r2SCAN + T-matrix and Boltzmann transport run on GaInZnO4 (space group R3m), Si atom occupying an In lattice site, ordered approximant, net defect charge +1 e, 1×10²⁶ defects/m³, e-ph scattering omitted (remark: this method missed its lab check on dopants that give free carriers; the real, disordered material conducts heat much less well) finished: mean phonon-defect scattering rate from the mass change alone (0.5 THz) = 0.0085 ns⁻¹, mean phonon-defect scattering rate from the mass change alone (1 THz) = 0.12 ns⁻¹, mean phonon-defect scattering rate from the mass change alone (1.5 THz) = 0.62 ns⁻¹, mean phonon-defect scattering rate from the mass change alone (2 THz) = 1.4 ns⁻¹, mean phonon-defect scattering rate from the mass change alone (3 THz) = 12 ns⁻¹, mean phonon-defect scattering rate from the mass change alone (4 THz) = 25 ns⁻¹
PBE0-D3(BJ)//ωB97X-D3(BJ) run on gas-phase ion-pair formation e⁻ + InMe2(NH2) → InMe2⁺ + NH2⁻ + e⁻ (remark: not checked against measurements) finished: thermochemical threshold energy at 0 K = 8.41 eV
HSE06 run on zinc blende BP, interstitial As, in the q = -1 charge state (remark: from a small supercell, whose images affect the defect strongly) finished: on-site force constant of As (softest direction) = 9.3 eV/Å², on-site force constant of As (intermediate direction) = 26.6 eV/Å², on-site force constant of As (stiffest direction) = 36.9 eV/Å²
RPBE//r2SCAN+rVV10 run on pristine α-Al2O3(0001), reaction AlCl3* + PMe3(g) → AlCl3(PMe3)* at a top Al atom (originally bonded to 3 O), 1.37 nm^2 surface supercell (remark: not checked against measurements; a state may be metastable) finished: reaction energy of the ligand's uptake = 1.79 eV
HSE06-D3(BJ)//r2SCAN+rVV10 run on OH-terminated α-cristobalite SiO2(101), 4.9 single SiOH/nm², reaction O-SiHCl2* + H2O + H2O → O-SiHCl(OH)* + HCl + H2O (co-reactant's ligand exchange; following O-H* + SiHCl3 → O-SiHCl2* + HCl; the grafted Si is bonded to one O of the surface), periodic surface cell, 1.63 nm² (remark: r2SCAN+rVV10 missed its lab check on barriers; a higher saddle may lie on the way) finished: activation barrier (from the adsorbed state) = 0.64 eV, transition-state energy (relative to the separated reactants) = -0.61 eV, reverse barrier (from the adsorbed products) = 0.52 eV, overall barrier (largest rise from any state to a later one, desorption included) = 0.96 eV
r2SCAN-D4//ωB97X-D3(BJ) run on the gas-phase ligand exchange HfCl4 + Zn(C2H5)2 → Hf(C2H5)Cl3 + Zn(C2H5)Cl (remark: not checked against measurements; the saddle lies below the separated products; part of the path wasn't followed, so the barrier may be higher) finished: transition-state enthalpy at 298 K (relative to the separated reactants, singlet path) = -22.6 kJ/mol
r2SCAN+rVV10 run on O on S's site in free-standing monolayer 1T-ZrS2 finished: most stable charge with Fermi level in mid gap = 0.00 e
ωB97X-D3(BJ) run on gaseous SiH2(OMe)2, name: dimethoxysilane finished: zero-point energy = 2.808 eV
LAK ΔSCF on r2SCAN geometries run on amorphous indium gallium zinc oxide with an atomic ratio of In:Ga:Zn = 4:2:3, In atom (neighbours O at 2.10, 2.19, 2.28, 2.32 and 2.42 Å; H at 1.77 Å; nearest metal Ga at 3.10 Å; 1.77 Å from the defect) at interstitial H (charge -1; as H on metal; nearest metals In at 1.8 Å, In at 2.2 Å, Zn at 2.4 Å, In at 2.5 Å and In at 3.1 Å) (remark: not checked against measurements; a learned potential made the glass; usually not the lowest form at this charge; without the cell's charged background, about 0.2 eV higher per unit of positive charge) finished: core-level In 3d binding-energy shift (relative to its element's mean in the defect-free film) = 0.24 eV
r²SCAN run on Yb-doped rocksalt AlN with 33.3% of the cation sites substituted, σ = 0, single SQS configuration, Al32Yb16N48 (remark: the same calculation in r2SCAN+rVV10 missed its lab check) finished: energy relative to the wurtzite phase = 304.1 meV per formula unit
LDA run on wurtzite-type Al0.75Sc0.25N doped with magnesium on 2.08% of the cation sites and oxygen on 2.08% of the anion sites, σ = 0, single SQS configuration, Al35Sc12MgN47O (remark: the same calculation in r2SCAN+rVV10 missed its lab check) finished: optical permittivity perpendicular to c = 5.12, optical permittivity along c = 5.36
ωB97M-V//ωB97X-D3(BJ) run on the gas-phase dissociative electron attachment e⁻ + PCl2(NEtMe) → PCl(NEtMe)⁻ + Cl (remark: not checked against measurements) finished: thermochemical threshold energy at 0 K = 2.29 eV